Simulation summary

* Al-doped rutile TiO<sub>2</sub> with 1 Al replacing Ti and 1 interstitial Li per 16 formula units, lowest arrangement found, stress-free, space group Cm, the ideal rutile cell's axes a ≤ b: DFT-LDA (remark: the same calculation in r2SCAN+rVV10 missed its lab check; the rutile cell can't hold a distortion that may lower it; undoped rutile TiO2 comes out much too soft) soft phonon frequency for polarization along a 134 cm-1, soft-mode frequency along the b axis 88 cm-1, frequency of the c-polarised soft phonon 102 cm-1, relative weight of the soft mode in the phonon part of the permittivity (E ∥ a) 0.22, soft-mode fraction of the ionic dielectric constant along b 0.13, relative contribution of the soft mode to the lattice dielectric constant along c 0.20
* InGaZnO<sub>4</sub> (P2/m), sulfur-on-oxygen substitution, with its cations ordered, on the O site with 1 Ga + 3 In neighbours at a mean 2.15 Å, net spin 0 μB at charge +6 and 1 μB at charge +5, in a metastable form at charge +6: hybrid DFT (HSE06) (remark: it has rearranged away from the named sites; the same atoms are lower as another defect; one charge is never the lowest (negative U); an unsure charge correction) generalised configuration coordinate offset ΔQ between the +6 and +5 charge states 5.50 amu^½ Å, maximum displacement of any atom between the q = +6 and q = +5 geometries 0.44 Å
* wurtzite-type AlN with calcium substituted on 4.17% and germanium on 4.17% of the cation sites, stress-free, one quasi-random Al44Ca2Ge2N48 cell: DFT (PBEsol) (remark: not checked against measurements) a-axis lattice parameter 3.140 Å, cell parameter c 5.021 Å
* gas-phase dissociation Ga(tBu) → Ga + tBu: PBE0-D3(BJ)//ωB97X-D3(BJ) (remark: not checked against measurements) bond dissociation energy D_0 2.03 eV
* atomic O adsorbed on Cu(100), with half a layer of Cl in fourfold hollows (c(2×2)), coverage 0.99 per nm²: RPBE shortest interfacial O-Cu bond, adsorbate O to substrate Cu 1.98 Å
* amorphous SiO<sub>2</sub> surface with F at an areal density of 4.1 atoms/nm², surface F atom (bonded to Si; 0.2 Å below the surface's top heavy atom; one of 6 alike): r2SCAN ΔSCF on r2SCAN+rVV10 geometries (remark: its lab check passed, but had no case like this; one small patch, and a learned potential made the glass; the surface is metastable, as it has a lower form) F 1s ionization potential (IP, relative to vacuum, aligned to one experimental line) 693.22 eV
* Mo(110) with 10.7 F atoms per nm² coadsorbed with a pre-existing (2×1) half monolayer of O in three-fold hollow sites, reaction HF(g) → F(surface) + 1/2 H2(g), 1.12 nm² cell: rev-vdW-DF2//r2SCAN+rVV10 (remark: r2SCAN+rVV10 missed its lab check; a rebuilt layer, which a real surface needn't reach) avg. reaction energy, zero to current coverage -0.71 eV
* V_C near the interface of SiO<sub>2</sub> on the polar faces of 4H-SiC, 1.3 Å into the 4H-SiC from interface 1, the Si face, (0001), of 4H-SiC against SiO2, at a site bonded to 4 Si, Fermi level at the VBM of 4H-SiC, against graphite: DFT (r2SCAN) (remark: one site in one model; the defect moves or rebonds away from this site; not checked against measurements) defect formation energy E<sub>f</sub> for q = +2 2.33 eV, defect formation energy E<sub>f</sub> for q = +1 3.38 eV
* CH<sub>3</sub>C* dissociation to CH<sub>2</sub>C* + H* at the (211) surface of rhodium: r2SCAN+rVV10//rev-vdW-DF2 (remark: the same calculation in rev-vdW-DF2 missed its lab check; the slab's lower magnetic state isn't used) intrinsic activation energy of the surface step, from the adsorbed reactant 0.64 eV
* NiSi (Pnma), dissolved Pt, rich limits set by the pure elements or spontaneous vacancies, ignoring other compounds: optB86b-vdW on r2SCAN geometries (remark: not checked against measurements) Q<sub>int</sub> (equilibrium, Ni-rich, from the most stable site) 3.38 eV, Q<sub>int</sub> (equilibrium, Si-rich, from the most stable site) 4.36 eV
* OH on Co/Si-terminated CoSi(100): rev-vdW-DF2 nearest-neighbour O_ads–Si_surf distance 1.74 Å, nearest-neighbour O_ads–Co_surf distance 2.16 Å, O-H bond length of the adsorbed species 0.98 Å
* 2H-MoTe<sub>2</sub>, nitrogen-on-tellurium substitution: hybrid DFT (HSE06) (remark: not checked against measurements) upper limit of the stable charge-state range 0.00 e, minimum stable charge state -1 e
* amorphous Si<sub>3</sub>N<sub>4</sub> surface with 4.3 NH<sub>2</sub> nm⁻² and 4.3 NH nm⁻², trimethoxy(phenyl)silane adsorbed, 1.16 nm² cell: rev-vdW-DF2//r2SCAN+rVV10 (remark: not checked against measurements; one patch of a glass that a learned potential made; the reference surface relaxed to a lower form; the slab has a lower form) adsorption energy of the intact molecule, negative when bound -0.90 eV
* Si dangling bond back-bonded to three Si atoms near the Si<sub>2</sub>N<sub>2</sub>O/Si(001) interface, 1.0 Å into the Si from interface 2: DFT (r2SCAN) (remark: one site in one model; one charge is only metastable; the same calculation in HSE06 failed its lab check) E(+1/0) − E<sub>V</sub>, with E<sub>V</sub> of Si -0.28 eV
* amorphous HfO<sub>2</sub> surface bearing 6.7 OH groups per nm², reaction Hf(NMe2)4 → HfC8H24N4(H)* (in which the surface's O-H bond parts, with what it took from the surface in brackets; Hf(NMe2)4 = tetrakis(dimethylamido)hafnium) at a full inhibitor layer of trimethoxy(propyl)silane (bound by Si(nPr)(OMe)3 + H* → SiC5H13O2* + CH4O; 2.5 per nm²), 1.19 nm² cell, gas at 10 Pa: transition-state theory on ωB97M-V//r2SCAN+rVV10 (remark: not checked against measurements; an unconfirmed saddle; one patch of a glass that a learned potential made; with estimated vibrations) activation energy of the reaction from the adsorbed state, from the local Arrhenius slope at 250 °C 0.89 eV, decadic logarithm of the rate coefficient in s⁻¹ for reaction out of the adsorbed state at 250 °C 1.3, log10 of the backward rate constant (s⁻¹) at 250 °C 12.1, log10 of forward reaction events per site per second at 250 °C, disregarding the reverse reaction -7.3
* gas-phase dissociation SiH2=NH⁻ → SiHNH + H⁻, parent molecule: silanimine: ωB97M-V//ωB97X-D3(BJ) (remark: not checked against measurements) fragmentation energy at 0 K 3.02 eV